Simulation summary

1. CdTe (F-43m) with Cl replacing 3.12% of the Te atoms (4.5×10²⁰ cm⁻³), ordered doping with neutral centers, lattice parameters constrained to undoped r2SCAN+rVV10 values, excluding spin-orbit coupling: HSE06 on r2SCAN geometries (remark: not checked against measurements) rigid-band EF − E_CBM of the pure host at equal electron concentration 1.035 eV, rigid-band DOS at EF of the host at the same n-type carrier concentration 1.6e+21 per eV per cm³
2. Zn2SnO4 (P4122) with Ti on 6.25% of the Zn sites (1.5×10²¹ cm⁻³), periodic array of neutral dopants, site beside 6 O, at the undoped r2SCAN lattice, site symmetry 2, no spin-orbit coupling: TASK on r2SCAN geometries (remark: not checked against measurements; the Fermi level is uncertain) penetration of the Fermi level into the conduction band 1.252 eV
3. Si₃Ge:Bi (P-4m2, [Bi] = 1.9×10²⁰ cm⁻³, 0.521% of Si sites), ordered alloy, periodic neutral dopants, site beside 2 Si and 2 Ge, undoped r2SCAN lattice, site symmetry mm2, no SOC: TASK on r2SCAN geometries (remark: not checked against measurements; another form is close in energy, and other methods may prefer it; the sampled k-points may miss some valleys) EF − EC (undoped host with the same number of electrons in jellium) 0.269 eV
4. P-4m2 Si₃Ge with 1.04% of the Si atoms replaced by P (3.8×10²⁰ cm⁻³), ordered-alloy host, neutral dopant superlattice, 4 Si nearest neighbors, lattice fixed at the undoped r2SCAN value, -42m site, without SOC: HSE06 on r2SCAN geometries (remark: not checked against measurements; another form is close in energy, and other methods may prefer it; the sampled k-points may miss some valleys) EF − EC (undoped host with the same number of electrons in jellium) 0.301 eV